{"compound": "NbVMo2B4", "space_group": "Amm2", "system": "Al_B (site 1 of 3), 1 in every 12 substituted", "method": "DFT-PBEsol", "density of states within about 0.4 eV of the Fermi level [states/eV per atom]": 0.432}
{"compound": "SnAu(110) slab", "space_group": "Pm-3m", "system": "7.4-Å-thick slab", "method": "PBEsol+SOC", "density of states within about 0.2 eV of the Fermi level [states/eV per atom]": 0.474}
{"compound": "La6Al7", "space_group": "R-3m", "system": "Y_La (16-fold site), 1 in every 12 substituted", "method": "DFT-PBEsol", "density of states within about 0.4 eV of the Fermi level [states/eV per atom]": 0.731}
{"compound": "LiCd2GaS4", "space_group": "I-42m", "system": "v_Cd[0], 32-atom simulation cell", "method": "DFT-r2SCAN", "mean outward shift of the defect site's first shell of neighbours [Å]": -0.022, "largest shift of a host atom [Å]": 0.081}
{"compound": "CaHOF(100) slab", "space_group": "Pmn21", "system": "8.8-Å-thick slab", "method": "DFT-HSE06", "calculated band gap [eV]": 5.51}
{"compound": "monoclinic AlNbO4(110) slab", "system": "3.6-Å-thick slab", "method": "DFT-HSE06", "surface energy [J/m2]": 0.77}
{"compound": "L21 VNi2Al(110) slab", "system": "4.1-Å-thick slab", "method": "mBEEF", "remark": "doubtful: it includes the strain energy of another functional's geometry", "surface energy [J/m2]": 2.09}
{"compound": "LuBiO4(001) slab", "space_group": "P2/c", "system": "10.8-Å-thick slab", "method": "DFT-HSE06", "remark": "doubtful", "surface energy [J/m2]": 1.00}